Calculated properties

When the Sc–La pair (neutral atoms, isolated) (lowest electronic state found, head-on collision, by centre-of-mass energy) is calculated with scalar-relativistic MP2 (remark: not checked against measurements), the minimum internuclear distance at a collision energy of 1 eV is 1.986 Å, the minimum internuclear distance at a collision energy of 3 eV is 1.880 Å, the minimum internuclear distance at a collision energy of 10 eV is 1.684 Å, the minimum internuclear distance at a collision energy of 100 eV is 1.129 Å, the minimum internuclear distance at a collision energy of 300 eV is 0.865 Å and the minimum internuclear distance at a collision energy of 1000 eV is 0.610 Å.

When a polar Pca2_1 Hf0.5Zr0.5O2(001) slab between the (110) faces of two rhodium electrodes shorted together (8 cation planes thick, ordered alloy, fcc Rh strained to fit the film, abrupt single-domain model, polarization counted from cubic fluorite, polarized from bottom to top, with one O moved from the film's outermost layer into the electrode at the top interface, one per 79 Å², neutral cell) is calculated with r2SCAN+rVV10 (remark: not checked against measurements; an unfinished lab check has two electrodes in the wrong order), the reaction energy for oxygen transfer from the film into the electrode is 3.73 eV.